According to r²SCAN, for the best-conducting or the mean polarisation, HfTiIr (I4mm) (remark: above a zero of ε1 at 0.47 eV that is too damped to count) has a lowest plasmon energy (best-conducting or mean polarization) of 14.99 eV.
According to r²SCAN+rVV10, As1 Br2 Na5 Se4 (No. 38) has an E_form of -1.11 eV atom⁻¹.
At the DFT-r2SCAN level, Ag4 Ge1 O4 (No. 86) shows an incompressibility of 60 GPa.
At the DFT-r2SCAN level, Ga1 Hf3 O1 (No. 63) shows an E_form of -1.37 eV atom⁻¹.
According to DFT-PBEsol, Li1 Pd6 Te1 (No. 139) has an electrical resistivity due to phonon scattering at room temperature along the least resistive direction of 9.51 μΩ·cm, a maximum-to-minimum directional resistivity ratio of 1.12, a phonon-limited electrical resistivity at 77 K from the Ziman formula of 1.84 μΩ·cm, a phonon-limited temperature coefficient of resistivity α (300 K) of 0.354 % per K, a Drude relaxation time at room temperature of 20.4 fs and a DFT-PBEsol intraband plasma frequency of 4.84 eV.
At the DFT-r2SCAN level, the (100) facet of half-Heusler MgPdSb shows a γ_surf of 1.03 J/m2.
At the r²SCAN, from the optical spectrum level, Al5 Ba5 Cd1 (No. 187) shows a plasma frequency of the Drude term of 2.15 eV.
According to DFT-r2SCAN, Ag2 Cd1 Ge1 Se2 Te2 (No. 5) has a r2SCAN Boltzmann-transport lattice thermal conductivity κ_l along the best-conducting direction at room temperature of 0.68 W/(m·K).
Measurements on Ba(N3)2 (P21/m) find a formation enthalpy of -22.3 kJ/mol, or -0.033 eV/atom (298.15 K). At the DFT-HSE06 level, Ba(N3)2 (P21/m) shows an E_form of -0.10 eV atom⁻¹.
At the DFT-r2SCAN level, Al2 N2 O3 Si1 Sr1 (No. 19) shows a net magnetic moment μ of 0.00 μ_B/atom.
At the r²SCAN+rVV10 level, Ca3Se2S (Cc) shows a net magnetic moment μ of 0.00 μ_B/atom.
At the DFT-r2SCAN level, Ti3Zn2Al2 (Cmmm) shows a density of 5.01 g/cc, an E_hull (compound itself excluded from the hull) of 13 meV/atom, a cohesive energy per atom of 3.82 eV atom⁻¹ and a DOS at the Fermi level of 0.52 per eV per atom.